DFT results

Crystal & Case & Method & Remark & Intrinsic coercive field from max. dE/dP along the path, forward switching [MV/cm] & Backward intrinsic coercive field (maximum-slope estimate from the switching path) [MV/cm] \\
\hline
wurtzite AlN with La on 8.33% of the cation sites, with the dopants confined to every second basal plane & stress-free, Al44La4N48 cell, uniform polarization reversal through the layered hexagonal structure & LDA & the same calculation in r2SCAN+rVV10 missed its lab check; real films switch at far lower fields & 39.7 & 39.6 \\
yttrium-doped wurtzite Al0.75Sc0.25N (8.33% of cation sites) & (0001) layer under equibiaxial strain of +2%, one Al32Sc12Y4N48 special quasi-random cell, domain-wall-free polarity inversion through the h-BN-like layered structure & r²SCAN+rVV10 & this method missed its lab check; real films switch at far lower fields & 17.7 & 16.3 \\
polar orthorhombic (Pca21) ZrO2 & (111) film at -2% biaxial strain, uniform polarization reversal with the polar and spacer layers swapping roles & r²SCAN+rVV10 & this method missed its lab check; real films switch at far lower fields & 8.9 & 9.0 \\
germanium-doped ZrO2 in the polar Pca2_1 phase, Ge on 3.12% of cation sites & all stresses relaxed to zero, one SQS model Zr31GeO64, homogeneous (not domain-wall) switching with polar and spacer layers swapped & GGA-PBEsol & the same calculation in r2SCAN+rVV10 missed its lab check; real films switch at far lower fields & 9.0 & 9.0 \\
polar orthorhombic Hf0.5Zr0.5O2 (space group Pca2_1) with 12.5% of the cations replaced by La and 12.5% by Nb & all stresses relaxed to zero, one SQS model Hf12Zr12La4Nb4O64, homogeneous (not domain-wall) switching with polar and spacer layers swapped & GGA-PBEsol & the same calculation in r2SCAN+rVV10 missed its lab check; real films switch at far lower fields & 4.3 & 7.4 \\
polar orthorhombic (Pca21) ZrO2 with Sn on 6.25% of the cation sites and uncompensated vacancies on 1.56% of the O sites & stress-free, one quasi-random Zr30Sn2O63 cell, uniform polarization reversal through the tetragonal structure & r²SCAN+rVV10 & this method missed its lab check; real films switch at far lower fields & 7.2 & 4.7 \\
polar orthorhombic (Pca21) HfO2 with Zr on 75% of the cation sites, with the dopants filling adjacent cation planes in turn, normal to the polar phase's c axis & stress-free, Zr24Hf8O64 cell, uniform polarization reversal with the polar and spacer layers swapping roles & r²SCAN+rVV10 & this method missed its lab check; another path to the same state is lower; real films switch at far lower fields & 16.9 & 17.0 \\
vacancy-compensated Mg-doped Pca2₁ HfO2, Mg on 3.12% of cation sites and vacancies on 1.56% of O sites & (111) film, +3% biaxial strain, Hf31MgO63 SQS cell, homogeneous polarization switching via the tetragonal phase & LDA & the same calculation in r2SCAN+rVV10 missed its lab check; the tetragonal structure is no minimum here, so the path may pass by others; real films switch at far lower fields & 9.1 & 9.6 \\
wurtzite GaN with Y on 33.3% of the cation sites & (0001) film at 0% biaxial strain, one quasi-random Ga32Y16N48 cell, uniform polarization reversal through the layered hexagonal structure & r²SCAN+rVV10 & this method missed its lab check; real films switch at far lower fields & 28.1 & 28.3 \\
cerium-doped Hf0.5Zr0.5O2 in the polar Pca2_1 phase, Ce on 6.25% of cation sites & biaxially strained (+3%) (111) film, single Hf15Zr15Ce2O64 SQS, coherent polarization reversal, O-crossing path through Pbcm (cation planes traversed) & r²SCAN+rVV10 & this method missed its lab check; real films switch at far lower fields & 15.7 & 16.1 \\
wurtzite ZnO doped with Mg (25% of all cation sites), with the dopants restricted to alternating c-planes & Zn36Mg12O48 cell at zero stress, uniform ferroelectric switching through the h-BN-like structure & LDA & the same calculation in r2SCAN+rVV10 missed its lab check; real films switch at far lower fields & 15.3 & 15.3 \\
wurtzite-type AlN with magnesium substituted on 8.33% and tantalum on 4.17% of the cation sites & zero external stress, single Al42Mg4Ta2N48 SQS cell, concerted ferroelectric switching via layered hexagonal geometry & GGA-PBEsol & the same calculation in r2SCAN+rVV10 missed its lab check; real films switch at far lower fields & 20.5 & 21.2 \\
polar orthorhombic (Pca21) HfO2 with Bi on 6.25% of the cation sites and compensating vacancies on 1.56% of the O sites & stress-free, one quasi-random Hf30Bi2O63 cell, uniform polarization reversal through the tetragonal structure & GGA-PBEsol & the same calculation in r2SCAN+rVV10 missed its lab check; the tetragonal structure is distorted; real films switch at far lower fields & 16.3 & 11.7 \\
vacancy-compensated Ni-doped Pca2₁ ZrO2, Ni on 6.25% of cation sites and vacancies on 3.12% of O sites & zero external stress, single Zr30Ni2O62 SQS cell, concerted ferroelectric switching via tetragonal geometry & r²SCAN & the same calculation in r2SCAN+rVV10 missed its lab check; real films switch at far lower fields & 6.5 & 6.9 \\
polar orthorhombic HfO2 (space group Pca2_1) with 12.5% of the cations replaced by Y and 12.5% by Ta & stress-free, single Hf24Y4Ta4O64 special quasirandom structure, collective polarization reversal through the Pbcm intermediate with oxygen crossing the cation planes & GGA-PBEsol & the same calculation in r2SCAN+rVV10 missed its lab check; real films switch at far lower fields & 17.9 & 18.7 \\
polar orthorhombic HfO2 (space group Pca2_1) with 6.25% of the cations replaced by Y and 6.25% by Ta & zero external stress, single Hf28Y2Ta2O64 SQS cell, concerted ferroelectric switching via tetragonal geometry & LDA & the same calculation in r2SCAN+rVV10 missed its lab check; real films switch at far lower fields & 16.1 & 16.8 \\